{"formula": "CuSi2P3", "sg": "P3m1", "case": "neutral copper interstitial, vs. pure elements, 24 atoms/cell", "xc": "DFT-PBE", "defect formation energy [eV]": 0.66}
{"formula": "NaAlGe", "sg": "P4/nmm", "case": "(100) surface, 4.2 Å film", "xc": "DFT-PBE", "electron affinity [eV]": 3.05}
{"formula": "Hg2ZnS2Se", "sg": "P3m1", "case": "(11-20) surface, 8.3 Å film", "xc": "PET-OMat-S+D3(BJ) (machine-learned potential)", "surface energy [J/m2]": 0.32}
{"formula": "InCu3O2", "sg": "R-3m", "case": "(0001) surface, 13.0 Å film", "xc": "DFT-PBEsol", "ionization energy [eV]": 4.36}
{"formula": "ordered SnAs0.5P0.5", "sg": "P4/mmm", "xc": "DFT-PBEsol", "density [g/cm³]": 6.430, "mean distance to the nearest neighbour [Å]": 2.809, "mean distance from P to its 6 nearest neighbours [Å]": 2.809, "mean distance from As to its 6 nearest neighbours [Å]": 2.809}
{"formula": "hafnium(IV) silicate", "sg": "Pmn2_1", "case": "neutral oxygen interstitial, vs. pure elements, 48 atoms/cell", "xc": "DFT-PBE", "remark": "doubtful: it includes the strain energy of another functional's geometry", "defect formation energy [eV]": 1.95}
{"formula": "WReO4", "case": "2D sheet", "xc": "rev-vdW-DF2", "work function [eV]": 5.31}
{"formula": "ordered CsCl0.5I0.5", "sg": "R-3m", "case": "(10-10) slab, 10.1 Å thick", "xc": "DFT (LDA)", "electron affinity [eV]": 1.92}